| crystal | space group | functional | density of states within about 0.4 eV of the Fermi level [states/eV per atom] |
|---|---|---|---|
| MoSi$_{5}$C$_{6}$ | P3m1, #156 | r2SCAN+SOC | 0.170 |